Simulation summary

When a neutral magnesium vacancy defect in ordered Mg₀.₂₅Cd₀.₂₅Zn₀.₅Te [I4̄] (40-atom simulation cell, with respect to the elemental phases) is calculated with DFT-PBEsol (remark: doubtful), the formation energy is 3.25 eV. We ran DFT-r2SCAN on a substitutional zinc impurity at the platinum site (next to 4 Co and 8 Pt) in CoPt₃ [Pmmm] (16.7% Zn-doped) (remark: doubtful) and found that its lattice constant b is 3.827 Å and its lattice constant c is 5.473 Å. We ran PET-MAD-S 1.6 (machine-learned potential) on SrCa4S5 [C2/m] and found that its lowest optical phonon at the zone centre (negative if imaginary) is 100.5 cm⁻¹. We ran r²SCAN+rVV10+SOC on the CHf₆N₅ (010) surface [Cmmm] (d_slab = 13.6 Å) and found that its density of states within about 0.2 eV of the Fermi level is 0.255 states/eV per atom. When CSSc₆Zn₂ [C2/m] is calculated with DFT-r2SCAN, the volume is 19.0 Å³/atom. When the CaCd₂Cs₂S₄ (010) surface [C2/m] (d_slab = 4.2 Å) is calculated with HSE12, the ionization potential is 5.20 eV. We ran DFT-PBEsol on a substitutional mercury impurity at the indium site in F₃FeIn [Pm3̄m] (substituted fraction x = 1/8) and found that its substitution energy is 0.27 eV. When the (100) surface of LaCoGe3 [I4mm] (8.6 Å film) is calculated with optPBE-vdW, the work function is 4.14 eV.